Calculated properties

[LAK on r²SCAN geometries] a-InGaZnO4 obtained at a quenching rate of 3 K ps⁻¹, O atom (bonded to 1 In, 1 Ga and 2 Zn; 2.81 Å from the defect) at interstitial H (charge +1; as a hydroxyl; nearest metals Zn at 2.5 Å, Zn at 2.6 Å, In at 2.7 Å, Zn at 2.9 Å and Zn at 3.0 Å) (remark: such values missed their lab check; a learned potential made the glass): ¹⁷O NMR quadrupolar coupling parameter C_Q = -1.95 MHz